Calculated properties

With PBEsol, we obtain for NaSbTeSe (P2/m) a mean distance from Te to its 6 nearest neighbours of 3.050 Å and a mean distance from Se to its 6 nearest neighbours of 3.056 Å.
With PBE, we obtain for Sn2Ge2TeSe3 (Cm) a mean distance from Te to its 6 nearest neighbours of 3.077 Å and a mean distance from Se to its 6 nearest neighbours of 3.037 Å.
With PBEsol, we obtain for monoclinic Nb5Te2S2 (C2/m) a mean distance from Te to its 6 nearest neighbours of 2.852 Å.
With PBE, we obtain for In3Ga3Te5Se (Pm) a mean distance from Te to its 6 nearest neighbours of 3.045 Å and a mean distance from Se to its 6 nearest neighbours of 2.967 Å.